1. KSnH (space group P2₁/m): PBEsol on HSE06 bands + SOC direction-averaged μe at 300 K 314.5 cm² V⁻¹ s⁻¹, orientation-averaged mobility of holes at 300 K 43.27 cm² V⁻¹ s⁻¹
2. KBaP (space group F-43m): PBEsol on HSE06 bands + SOC direction-averaged μe at 300 K 147.6 cm² V⁻¹ s⁻¹
3. ordered Sc₀.₂₅Al₀.₇₅N (space group P3m1), -3% (0001) biaxial strain: PBEsol on HSE06 bands + SOC direction-averaged μe at 300 K 30.32 cm² V⁻¹ s⁻¹, mean electron mobility in the plane of strain at 300 K 45.31 cm² V⁻¹ s⁻¹, 300 K electron mobility, perpendicular to the plane of strain 0.343 cm² V⁻¹ s⁻¹, orientation-averaged mobility of holes at 300 K 61.01 cm² V⁻¹ s⁻¹, μp (∥ strained plane, avg., 300 K) 52.33 cm² V⁻¹ s⁻¹, hole drift mobility perpendicular to the plane of strain (T = 300 K) 78.38 cm² V⁻¹ s⁻¹
4. CdGeN2 (space group I-42d), +1.6% biaxial strain in the (001) plane: PBEsol on HSE06 bands + SOC direction-averaged μe at 300 K 817.5 cm² V⁻¹ s⁻¹, mean electron mobility in the plane of strain at 300 K 842.6 cm² V⁻¹ s⁻¹, 300 K electron mobility, perpendicular to the plane of strain 767.3 cm² V⁻¹ s⁻¹, orientation-averaged mobility of holes at 300 K 46.06 cm² V⁻¹ s⁻¹, μp (∥ strained plane, avg., 300 K) 34.85 cm² V⁻¹ s⁻¹, hole drift mobility perpendicular to the plane of strain (T = 300 K) 68.48 cm² V⁻¹ s⁻¹
5. InAl₂N₃ (space group P3̄m1), +0.8% uniaxial deformation along [112̄0]: PBEsol on HSE06 bands + SOC direction-averaged μe at 300 K 472.1 cm² V⁻¹ s⁻¹, μe along the stress axis at 300 K 468.9 cm² V⁻¹ s⁻¹, electron mobility μe at 300 K averaged over directions normal to the stress axis 473.6 cm² V⁻¹ s⁻¹, orientation-averaged mobility of holes at 300 K 53.39 cm² V⁻¹ s⁻¹, 300 K mobility of holes in the loading direction 21.10 cm² V⁻¹ s⁻¹, 300 K mobility of holes averaged over directions perpendicular to the stress 69.53 cm² V⁻¹ s⁻¹
6. B₂PSb (space group R3m), +4.5% (112̄0) biaxial strain: PBEsol on HSE06 bands + SOC direction-averaged μe at 300 K 546.6 cm² V⁻¹ s⁻¹, mean electron mobility in the plane of strain at 300 K 601.4 cm² V⁻¹ s⁻¹, 300 K electron mobility, perpendicular to the plane of strain 437.1 cm² V⁻¹ s⁻¹
7. wurtzite ZnTe (space group P63mc): PBEsol on HSE06 bands + SOC direction-averaged μe at 300 K 1188 cm² V⁻¹ s⁻¹, electron mobility in the ab plane at 300 K 1112 cm² V⁻¹ s⁻¹, μe along c at 300 K 1340 cm² V⁻¹ s⁻¹, mean electron mobility in the plane of strain at 300 K 1112 cm² V⁻¹ s⁻¹, 300 K electron mobility, perpendicular to the plane of strain 1340 cm² V⁻¹ s⁻¹, orientation-averaged mobility of holes at 300 K 150.2 cm² V⁻¹ s⁻¹; vs expt.: ZnTe (zinc blende, F-43m): hole mobility 100 cm²/(V s) (approximate); ZnTe (zincblende, F-43m): electron mobility 340 cm²/(V s) (300 K, intrinsic), electron mobility 340 cm²/(V s) (300 K)
8. Al4P2AsSb (space group Amm2), +1.5% biaxial strain in the (001) plane: PBEsol on HSE06 bands + SOC direction-averaged μe at 300 K 593.9 cm² V⁻¹ s⁻¹, mean electron mobility in the plane of strain at 300 K 504.4 cm² V⁻¹ s⁻¹, 300 K electron mobility, perpendicular to the plane of strain 772.9 cm² V⁻¹ s⁻¹, orientation-averaged mobility of holes at 300 K 331.4 cm² V⁻¹ s⁻¹, μp (∥ strained plane, avg., 300 K) 393.1 cm² V⁻¹ s⁻¹, hole drift mobility perpendicular to the plane of strain (T = 300 K) 208.0 cm² V⁻¹ s⁻¹